DFT (PBEsol) predicts that Ga<sub>2</sub>AlNSb<sub>2</sub> (I-4m2) (remark: without LO-TO splitting) has a highest zone-center phonon frequency of 563 cm-1. HSE12 predicts that Cu3Au-type Ni<sub>3</sub>In has a density of states within about 0.2 eV of the Fermi level of 0.318 states/eV per atom, a spin polarisation near the Fermi level of -19.48 % and a largest spin moment on one atom of 0.621 μB. WC predicts that Hf2CTe (R-3m) has a calculated band gap of 0.00 eV. SevenNet-l3i5 (machine-learned potential) predicts that SrMgZnSi<sub>2</sub> (I-4m2) has a formation energy of -0.32 eV/atom. r²SCAN+D3(BJ)-ATM gives ZrWSn<sub>2</sub>Se<sub>3</sub>S<sub>5</sub> (P1) a density of states within about 0.4 eV of the Fermi level of 0.364 states/eV per atom. PBEsol+D3(BJ) predicts that Mg2C3 (Pnnm) (remark: doubtful: it includes the strain energy of another functional's geometry) has a formation energy of 0.20 eV/atom. When it is measured, the formation enthalpy is 79.5 kJ/mol, or 0.165 eV/atom (298 K). DFT (PBEsol) predicts that SrNaN (I4mm) has a lowest optical phonon at the zone centre (negative if imaginary) of -76.97 cm⁻¹. HSE06+BSE predicts that double perovskite Sr2AlTaO6 (Fm-3m) has a binding energy of the lowest direct exciton of 0.748 eV and a refractive index at 589 nm with excitons of 2.138. optB88-vdW predicts that Ba<sub>2</sub>SrTe<sub>3</sub> (P-3m1) has a calculated smallest direct gap of 2.091 eV. DFT (PBEsol) gives Ba<sub>2</sub>CuO<sub>3</sub> (Immm) (-1% uniaxial strain along [001]) (remark: without LO-TO splitting) a highest zone-center phonon frequency of 489 cm-1. PBEsol+DMFT gives CrAu5 (Cmmm) (-0.75% biaxial strain in the (001) plane) a largest lasting moment of a d shell in the paramagnet of 4.471 μB and a largest instantaneous moment of a d shell of 4.534 μB. rVV10 gives tin sesquioxide (P2<sub>1</sub>/c) (-0.75% biaxial strain in the (001) plane) a calculated smallest direct gap of 1.438 eV.